Simulation summary

amorphous ZnO-GeO2-In2O3-SnO2 (23.7 mol% GeO2, 7.5 mol% In2O3 and 6.5 mol% SnO2, balance ZnO) by r2SCAN+rVV10 (remark: a learned potential made the glass) -> harmonic phonon specific heat at 500 K 0.534 J g⁻¹ K⁻¹, harmonic phonon specific heat at 600 K 0.551 J g⁻¹ K⁻¹